crystal & symmetry & system & theory & remark & result \\
\hline
zinc-blende cadmium sulphide & F$\bar{4}$3m & beryllium-on-cadmium substitution, 1 in 16 & DFT-PBEsol & - & ΔE$_{sub}$ -0.53 eV \\
AgRh$_2$Sr$_6$ & P$\bar{3}$1m & palladium-on-rhodium substitution, 16.7% Pd & HISS & - & electronic DOS in a window of about ±0.4 eV centered on the Fermi energy 0.491 states/eV per atom \\
L12 AgPt$_3$ & Pm$\bar{3}$m & strontium-on-silver substitution, 1 in 8 & r2SCAN+SOC & - & ΔE$_{sub}$ -0.74 eV \\
WSi$_2$C$_3$ (100) & Imm2 & 7.6 Å film & DFT (r2SCAN) & - & electronic DOS in a window of about ±0.2 eV centered on the Fermi energy 0.260 states/eV per atom \\
CrLaF$_6$ (001) & Fm$\bar{3}$m & 8.4 Å film & HSE12s & - & magnetic moment 0.38 μB per atom \\
PtMgSi & Pnma & aluminum-on-silicon substitution, 1 in 16 & r2SCAN+D3(BJ)+SOC & - & electronic DOS in a window of about ±0.4 eV centered on the Fermi energy 0.274 states/eV per atom \\
AlGa$_2$Sb$_3$ & Pmm2 & neutral aluminum on the gallium site (site 2 of 3), 24-atom cell & DFT-PBEsol & - & computed widest band gap in the vicinity of the Fermi level 0.400 eV; computed energy of the lowest unoccupied state relative to the highest occupied state 0.400 eV \\
HfTi2VN4 & P4mm & Sn substituting for Ti (site 1 of 2), 1 in 8 & hybrid DFT (HSE06) & doubtful: it includes the strain energy of another functional's geometry & ΔE$_{sub}$ 3.43 eV \\
Nb$_2$Ta$_4$Si$_2$C$_7$P & P3m1 & far pair & HISS & - & electronic DOS in a window of about ±0.4 eV centered on the Fermi energy 0.339 states/eV per atom \\
Ru$_2$NbTi (110) & P4/mmm & 10.8 Å film & hybrid DFT (HSE06) & doubtful: it includes the strain energy of another functional's geometry & surface formation energy 2.47 J/m^2 \\
AlK$_3$O$_3$ & C2/m & neutral vacancy on the potassium sublattice (site 2 of 3), 28-atom cell, from the pure elements & SevenNet-0 (machine-learned potential) & - & ΔE$_f$ 2.21 eV \\
Tl$_2$TeCl$_2$Br$_4$ (001) & C2/m & 12.1 Å film & DFT (r2SCAN) & - & computed E$_g$^dir 2.544 eV \\
ordered Ga$_{0.625}$Al$_{0.375}$Te$_{0.125}$Se$_{0.875}$ & P3m1 & antimony-on-selenium substitution (site 4 of 7), 3.57% Sb & HSE06+D3(BJ) & - & computed widest band gap in the vicinity of the Fermi level 1.023 eV; computed energy of the lowest unoccupied state relative to the highest occupied state 0.245 eV; max. atomic spin moment m$_s$ 0.275 Bohr magnetons \\
Cu$_2$MgBa (11$\bar{2}$0) & P6$_3$/mmc & 9.0 Å film & r2SCAN+rVV10+SOC & - & electronic DOS in a window of about ±0.2 eV centered on the Fermi energy 0.553 states/eV per atom \\
CuPdLaCa & F$\bar{4}$3m & neutral copper on the palladium site, 32-atom cell, from the pure elements & PET-OMAD-S (machine-learned potential) & - & ΔE$_f$ 1.30 eV \\
Ba2YPd3Sb4 & C222 & Pt substituting for Pd (4-fold site), 1 in 9 & DFT (r2SCAN) & - & electronic DOS in a window of about ±0.4 eV centered on the Fermi energy 0.358 states/eV per atom \\
Ti3Ag3S8 & R-3m & neutral S vacancy (next to 1 Ag and 3 Ti), 28-atom cell, from the pure elements & DFT (r2SCAN) & - & ΔE$_f$ 2.86 eV \\
GaCoRhFe (110) & F$\bar{4}$3m & 6.2 Å film & HISS & doubtful: the cells may be in different spin or electronic states, so their differences needn't come from the stated change & magnetic moment 1.36 μB per atom \\
Al$_6$CoRh$_2$Ru$_3$ (001) & Immm & 18.8 Å film & hybrid DFT (HSE06) & - & electronic DOS in a window of about ±0.2 eV centered on the Fermi energy 0.229 states/eV per atom \\
HfPd4Zn5 & P4/mmm & (101) surface, 6.0 Å film & r2SCAN+SOC & - & electronic DOS in a window of about ±0.2 eV centered on the Fermi energy 0.523 states/eV per atom \\
ilmenite-type zinc metagermanate & - & niobium-on-zinc substitution, 1 in 8 & DFT-PBEsol & - & ΔE$_{sub}$ 1.21 eV \\
AlPd$_2$Pt (101) & I4/mcm & 11.1 Å film & DFT (r2SCAN) & - & computed band-gap energy 0.00 eV \\
V$_3$S$_4$ (trivanadium tetrasulfide) & C2/m & - & DFT-PBEsol & - & electronic DOS in a window of about ±0.4 eV centered on the Fermi energy 0.604 states/eV per atom; spin polarisation in the vicinity of the Fermi level 10.47 %; max. atomic spin moment m$_s$ 1.280 Bohr magnetons \\
PdHf$_2$Si$_2$ & Immm & arsenic-on-silicon substitution, 1 in 16 & MACE-MPA-0 (machine-learned potential) & - & ΔE$_{sub}$ 0.48 eV \\